{"formula": "amorphous indium gallium zinc oxide with an atomic ratio of In:Ga:Zn = 5:1:6", "case": "In atom (with a share of the trapped electrons; neighbours O at 2.15, 2.17, 2.24 and 2.49 Å; nearest metal Zn at 2.72 Å; 3.1 Å from the defect) at interstitial H (charge -1; as a hydroxyl; nearest metals Zn at 2.4 Å, Zn at 2.4 Å, In at 2.6 Å, In at 2.7 Å and Ga at 3.1 Å)", "xc": "HSE06 ΔSCF on r²SCAN geometries", "remark": "not checked against measurements; a learned potential made the glass; it may ionize in a larger cell; metals trap two of the electrons, and in HSE06 such forms are almost never as stable as charge +1; without the cell's charged background, about 0.2 eV higher per unit of positive charge", "In 3d core-level binding energy shift relative to the In average in the defect-free film [eV]": -0.62}